First-principles data

wurtzite zinc telluride, (112̄0) face, 6.4 Å film
functional: AM05
surface energy: 0.29 J/m²
observed: ZnTe (F-43m): surface energy 0.56 J/m² ((110) face, fracture energy, fracture experiments)

Mg3ZnSi4O12 (C2)
functional: MACE-MPA-0 (machine-learned potential)
shear modulus (Hill average): 53.84 GPa
Young's modulus (Hill average): 134.8 GPa
highest zone-centre vibration of the computed cell: 1035 cm⁻¹
Poisson's ratio (Hill average): 0.252
longitudinal speed of sound in a polycrystal: 7.102 km/s
transverse speed of sound in a polycrystal: 4.088 km/s

rhombohedral AsGaInP (#160), (112̄0) face, 8.3 Å film
functional: r2SCAN+D3(BJ)
surface energy: 0.83 J/m²

trigonal CGeSi₄ (#156), under -2% of biaxial strain in the (0001) plane (on the ordered crystal's own axes)
functional: GGA-PBEsol
density of states within about 0.4 eV of the Fermi level: 0.162 states/eV per atom